At the transition-state theory on r2SCAN+rVV10 level, bis(diethylamino)silane adsorbed on a full inhibitor layer of (dimethylamino)trimethylsilane (bound by SiMe3(NMe2) + H* → SiC3H9* + C2H7N; 0.7 per nm²) on amorphous SiO₂ with a methylated surface, used as a model of SiOCH, having 2.8 Si-CH₃ and 1.4 OH per square nanometer (A = 1.45 nm², P = 10 Pa) (remark: not checked against measurements; one patch of a glass that a learned potential made; the slab may have a lower form; with estimated vibrations) shows a log10 of the equilibrium fractional coverage by the intact molecule, ignoring reactions (250 °C) of -8.4. According to r2SCAN+rVV10, Sn on As's site in In3AlAs4 [P-43m] (an ordered alloy) has a Bader charge of the Sn atom (defect charge -1) of -0.71 e.